First-principles data

Crystal  Symmetry  System  Method  Result
Bi2Sb2SeTe2S3  -  sheet  DFT (PBE)  computed energy gap 0.42 eV
AuCuTi2  P4mm  -  DFT (LDA)  mean atomic volume 14.7 Å³/atom
As2Mg4O9  P-3  -  DFT (PBE)  electron band mass 0.36 mₑ
ordered Mg0.5Zn0.5O  P-4m2  +1% biaxial strain in the (001) plane  rigid-ion Morse (force field)  strain-induced change in total energy 0.470 meV/atom; mean in-plane stress (negative in compression) 0.613 GPa